Calculated properties

We ran DFT (LDA) on Sr-doped wurtzite ZnO with Sr on 4.17% of cation sites (unstressed single-domain crystal, disorder represented by a single Zn46Sr2O48 quasirandom cell) (remark: not checked against measurements) and found that its C11 is 210 GPa, its C12 is 133 GPa, its C13 is 120 GPa, its C33 is 220 GPa and its C44 is 36 GPa.
We ran DFT-PBEsol on wurtzite AlN with Mg on 16.7% of the cation sites and Ti on 16.7% of the cation sites (stress-free, one quasi-random Al32Mg8Ti8N48 cell, single domain) (remark: not checked against measurements) and found that its C11 is 309 GPa, its C12 is 136 GPa, its C13 is 119 GPa, its C33 is 235 GPa and its C44 is 93 GPa.
When Y,Ga-codoped polar orthorhombic (Pca2_1) Hf0.5Zr0.5O2 with Y on 3.12% and Ga on 3.12% of the cation sites and compensating vacancies on 1.56% of the O sites (unstressed, one Hf15Zr15YGaO63 special quasi-random structure, single-domain, long axis labelled 1, positive 3 along the polarization relative to the fluorite parent phase) is calculated with DFT-HSE06 (remark: not checked against measurements), the C11 is 335 GPa, the C22 is 402 GPa, the C33 is 400 GPa, the C23 is 131 GPa, the C13 is 99 GPa and the C12 is 134 GPa.
When B-doped wurtzite AlN with B on 8.33% of cation sites ((0001) film, 0% epitaxial strain, one Al44B4N48 SQS supercell, single-domain state) is calculated with DFT-r2SCAN (remark: not checked against measurements), the C11 is 422 GPa, the C12 is 141 GPa, the C13 is 111 GPa, the C33 is 394 GPa and the C44 is 128 GPa.
We ran DFT-PBEsol on wurtzite GaN with Sc on 50% of the cation sites ((0001) film at -2% biaxial strain, one quasi-random Ga24Sc24N48 cell, single domain) (remark: not checked against measurements) and found that its C11 is 263 GPa, its C12 is 151 GPa, its C13 is 131 GPa, its C33 is 194 GPa and its C44 is 64 GPa.
When Gd-doped wurtzite GaN with Gd on 25% of cation sites (unstressed single-domain crystal, disorder represented by a single Ga36Gd12N48 quasirandom cell) is calculated with r2SCAN+rVV10 (remark: not checked against measurements), the C11 is 253 GPa, the C12 is 127 GPa, the C13 is 114 GPa, the C33 is 256 GPa and the C44 is 66 GPa.
When Zr-substituted wurtzite AlN (cation-site fraction 6.25%) with compensating cation vacancies (cation-site fraction 2.08%) ((0001) film, -3% epitaxial strain, one Al44Zr3N48 SQS supercell, single-domain state) is calculated with DFT (LDA) (remark: not checked against measurements), the C11 is 399 GPa, the C12 is 183 GPa, the C13 is 129 GPa, the C33 is 343 GPa and the C44 is 90 GPa.
We ran r2SCAN+rVV10 on wurtzite GaN co-doped with Mg (8.33% of cation sites) and Ti (8.33% of cation sites) (unstressed single-domain crystal, disorder represented by a single Ga40Mg4Ti4N48 quasirandom cell) (remark: not checked against measurements) and found that its C11 is 332 GPa, its C12 is 136 GPa, its C13 is 105 GPa, its C33 is 341 GPa and its C44 is 88 GPa.